First-principles data

Task: estimate the AK13 result for Ba₃ZrTi₂O₉ in Amm2, #38 (-1% biaxial strain parallel to (001)).
Answer: electron effective mass 0.85 electron masses

Task: estimate the HSEsol result for KNaPH in P3m1, #156 (uniaxially strained by +3% along [112̄0], zero transverse strain).
Answer: electron effective mass 0.27 electron masses

Q: What does HSE06+D3 give for IBr₃ in P1̄, #2?
A: The electron effective mass is 0.47 electron masses.

Task: estimate the GGA-PBEsol result for NaLaSn₂O₆ in P4/mmm, #123.
Answer: electron effective mass 0.22 electron masses

Q: What does GGA-PBEsol give for gamma-tellurium dioxide (uniaxially strained by -1% along [001])?
A: The electron effective mass is 0.60 electron masses.

Q: What does v2-sregTM give for Cs₄NaLiB₂P₄ in Cm, #8 (remark: doubtful)?
A: The electron effective mass is 0.57 electron masses.

Task: estimate the r²SCAN+SOC result for Pb₅ZnSTe₅ in P3m1, #156.
Answer: electron effective mass 0.49 electron masses

Q: What does GGA-PBEsol give for Li2PbF6 in P-31m?
A: The electron effective mass is 0.83 electron masses.

Q: What does r²SCAN give for Mg₄TiSnO₈ in P1̄, #2 (-0.5% biaxial strain parallel to (001))?
A: The electron effective mass is 1.19 electron masses.

Q: What does r²SCAN give for Sc₆YInAl₄N₁₂ in Cm, #8 (remark: doubtful: two programs disagree under PBEsol)?
A: The electron effective mass is 1.12 electron masses.

Task: estimate the GGA-PBEsol result for Zn₂TiTe₄ in I4̄2m, #121 (remark: doubtful: the gap is so narrow that the bands may be inverted).
Answer: electron effective mass 0.38 electron masses

Q: What does HSE06 give for chalcopyrite zinc germanium phosphide?
A: The electron effective mass is 0.33 electron masses.

Task: estimate the r²SCAN result for ScSiO in R3̄m, #166.
Answer: electron effective mass 0.78 electron masses

Q: What does GGA-PBEsol give for Cs₂AgRhCl₆ in Fm3̄m, #225?
A: The electron effective mass is 0.41 electron masses.

Q: What does HSE06 give for LiH3N3C3Se3Cl in R3m (remark: doubtful)?
A: The electron effective mass is 1.44 electron masses.

Task: estimate the r²SCAN result for Au₄InGaAl₂S₈ in Amm2, #38.
Answer: electron effective mass 0.22 electron masses